Simulation summary

We ran DFT-LDA on wurtzite AlN with Sc on 41.7% of the cation sites ((0001) film at -2% biaxial strain, one quasi-random Al28Sc20N48 cell, single domain) (remark: not checked against measurements) and found that its out-of-plane d33,f of a substrate-clamped film is 12.44 pm/V. When wz-GaN with a cation-site La concentration of 8.33% ((0001) film, εxx = εyy = 0%, single SQS cell (Ga₄₄La₄N₄₈), single ferroelectric domain) is calculated with DFT (PBEsol) (remark: the same calculation in r2SCAN+rVV10 missed its lab check), the out-of-plane d33,f of a substrate-clamped film is 2.93 pm/V. When polar orthorhombic (Pca21) ZrO2 with Mg on 3.12% of the cation sites and compensating vacancies on 1.56% of the O sites ((111) film at 0% biaxial strain, one quasi-random Zr31MgO63 cell, single domain, axis 1 the long one and 3 along the polarization as counted from fluorite) is calculated with DFT (PBEsol) (remark: not checked against measurements), the out-of-plane d33,f of a substrate-clamped film is -1.88 pm/V. When wurtzite AlN co-doped with Ca (8.33% of cation sites) and Hf (8.33% of cation sites) ((0001) film, εxx = εyy = +1%, single SQS cell (Al₄₀Ca₄Hf₄N₄₈), single ferroelectric domain) is calculated with r2SCAN meta-GGA (remark: the same calculation in r2SCAN+rVV10 missed its lab check), the out-of-plane d33,f of a substrate-clamped film is 7.17 pm/V. When polar orthorhombic (Pca21) Hf0.5Zr0.5O2 with Al on 6.25% of the cation sites and compensating vacancies on 1.56% of the O sites ((001) film at +2% biaxial strain, one quasi-random Hf15Zr15Al2O63 cell, single domain, axis 1 the long one and 3 along the polarization as counted from fluorite) is calculated with DFT-LDA (remark: not checked against measurements), the out-of-plane d33,f of a substrate-clamped film is -5.05 pm/V. When wurtzite AlN co-doped with Mg (16.7% of cation sites) and Hf (16.7% of cation sites) ((0001) film, εxx = εyy = +1%, single SQS cell (Al₃₂Mg₈Hf₈N₄₈), single ferroelectric domain) is calculated with DFT (PBEsol) (remark: the same calculation in r2SCAN+rVV10 missed its lab check), the out-of-plane d33,f of a substrate-clamped film is 15.58 pm/V. When vacancy-compensated Al-doped Pca2₁ ZrO₂, Al on 6.25% of cation sites and vacancies on 1.56% of O sites (Zr₃₀Al₂O₆₃ SQS (one configuration), (111) film, in-plane strain -1% biaxial, single domain, long axis labelled 1, polarization axis labelled 3 with its sense taken from the fluorite parent) is calculated with r2SCAN+rVV10 (remark: not checked against measurements; the polar phase is strongly distorted; functionals disagree widely), the out-of-plane d33,f of a substrate-clamped film is -9.60 pm/V. When wurtzite AlN co-doped with Ca (8.33% of cation sites) and Ti (8.33% of cation sites) ((0001) film, εxx = εyy = -2%, single SQS cell (Al₄₀Ca₄Ti₄N₄₈), single ferroelectric domain) is calculated with r2SCAN+rVV10 (remark: this method missed its lab check), the out-of-plane d33,f of a substrate-clamped film is 3.58 pm/V. When polar orthorhombic ZrO₂ (space group Pca2_1) with 6.25% of the cations replaced by La and 6.25% by Ta (Zr₂₈La₂Ta₂O₆₄ SQS (one configuration), (001) film, in-plane strain -2% biaxial, single domain, long axis labelled 1, polarization axis labelled 3 with its sense taken from the fluorite parent) is calculated with r2SCAN meta-GGA (remark: not checked against measurements), the out-of-plane d33,f of a substrate-clamped film is -2.67 pm/V. When Hf₀.₅Zr₀.₅O₂:Ge (Pca2₁, Ge on 6.25% of cation sites) (Hf₁₅Zr₁₅Ge₂O₆₄ SQS (one configuration), (001) film, in-plane strain +2% biaxial, single domain, long axis labelled 1, polarization axis labelled 3 with its sense taken from the fluorite parent) is calculated with DFT (PBEsol) (remark: not checked against measurements), the out-of-plane d33,f of a substrate-clamped film is -7.34 pm/V. We ran DFT-LDA on vacancy-compensated Ca-doped Pca2₁ Hf₀.₅Zr₀.₅O₂, Ca on 3.12% of cation sites and vacancies on 1.56% of O sites (Zr₁₆Hf₁₅CaO₆₃ SQS (one configuration), (001) film, in-plane strain -1% biaxial, single domain, long axis labelled 1, polarization axis labelled 3 with its sense taken from the fluorite parent) (remark: not checked against measurements) and found that its out-of-plane d33,f of a substrate-clamped film is -3.05 pm/V. When wurtzite AlN co-doped with Ca (8.33% of cation sites) and Zr (8.33% of cation sites) ((0001) film, εxx = εyy = +2%, single SQS cell (Al₄₀Ca₄Zr₄N₄₈), single ferroelectric domain) is calculated with DFT-LDA (remark: the same calculation in r2SCAN+rVV10 missed its lab check), the out-of-plane d33,f of a substrate-clamped film is 11.11 pm/V.